Calculated properties

β-trisilicon tetranitride, Si-site vacancy, charge 0, spin 1, about Cs symmetry, nucleus: N with 3 Si at 1.74 Å, 2.79 Å from the atom with the most spin, mean of 2 alike by HSE06 -> ¹⁴N A-tensor eigenvalue of smallest magnitude 1.23 MHz, ¹⁴N principal hyperfine coupling constant (middle by magnitude) 1.28 MHz, largest-magnitude principal value of the ¹⁴N hyperfine tensor 3.85 MHz, core polarisation term of the ¹⁴N isotropic HFCC -0.77 MHz